Ti2CoCu intermetallic (P4mm) was studied in r2SCAN+rVV10, where its density of states within about 0.2 eV of the Fermi level equals 0.875 states/eV per atom, its mean Fermi velocity equals 2.327 10⁵ m/s, its spin polarisation near the Fermi level equals -33.43 % and its largest spin moment on one atom equals 1.462 μB.

The (101) surface plane of YCu4Zn2 intermetallic (I4/mmm) (7.8-Å-thick slab) was studied in HSE06, where its density of states within about 0.2 eV of the Fermi level equals 0.468 states/eV per atom.

The (001) surface of Au6CuIn2 (P42/mnm) (8.0 Å film) was studied in r²SCAN (remark: doubtful), where its density of states within about 0.2 eV of the Fermi level equals 0.409 states/eV per atom.

The (110) surface plane of SrPtAs (strontium platinum arsenide) (I41md) (13.6-Å-thick slab) was studied in LDA, where its density of states within about 0.2 eV of the Fermi level equals 0.488 states/eV per atom.

MgScNi intermetallic (P4/mmm) was studied in r²SCAN, where its density of states within about 0.2 eV of the Fermi level equals 0.647 states/eV per atom.

Within r²SCAN, the (11-20) surface plane of Ag5Al3 intermetallic (R3m) (7.3-Å-thick slab) is found to have a density of states within about 0.2 eV of the Fermi level of 0.296 states/eV per atom.

The (110) surface plane of PtAu4Cu5 intermetallic (P4/mmm) (7.9-Å-thick slab) was studied in r2SCAN+rVV10+SOC (remark: doubtful), where its density of states within about 0.2 eV of the Fermi level equals 0.353 states/eV per atom.

The (100) surface plane of V5Mo intermetallic (Cmmm) (8.5-Å-thick slab) was studied in r²SCAN, where its density of states within about 0.2 eV of the Fermi level equals 1.344 states/eV per atom.

Within PBEsol, the (10-10) surface plane of In3Ga4Ge2 (indium gallium germanide) (P-62m) (6.3-Å-thick slab) is found to have a density of states within about 0.2 eV of the Fermi level of 0.298 states/eV per atom.

Within HISS, CeCu2Si2 (cerium copper silicide) (I4/mmm) (remark: doubtful: the average over energy may be far from the value at the Fermi level itself, and can even change the other way) is found to have a density of states within about 0.2 eV of the Fermi level of 0.617 states/eV per atom.

Within HSE06, TaCoAl2 intermetallic (P4/mmm) is found to have a density of states within about 0.2 eV of the Fermi level of 0.251 states/eV per atom and a mean Fermi velocity of 5.318 10⁵ m/s.

Within HSE06, the (110) surface plane of Ca2AgIn intermetallic (Fm-3m) (5.3-Å-thick slab) (remark: doubtful) is found to have a density of states within about 0.2 eV of the Fermi level of 0.333 states/eV per atom.

The (010) surface plane of Pd3Au4Cu intermetallic (C2/m) (6.0-Å-thick slab) was studied in PBEsol (remark: doubtful), where its density of states within about 0.2 eV of the Fermi level equals 0.782 states/eV per atom.

Within AM05, the (101) surface plane of W4Rh5Zn intermetallic (P4/mmm) (5.4-Å-thick slab) is found to have a density of states within about 0.2 eV of the Fermi level of 0.939 states/eV per atom.

The (110) surface plane of TiNi4 intermetallic (I4/m) (7.9-Å-thick slab) was studied in r2SCAN+rVV10, where its density of states within about 0.2 eV of the Fermi level equals 0.969 states/eV per atom.

Within WC, the (100) surface plane of Ag5Cu3 intermetallic (I4mm) (7.9-Å-thick slab) (remark: doubtful) is found to have a density of states within about 0.2 eV of the Fermi level of 0.355 states/eV per atom.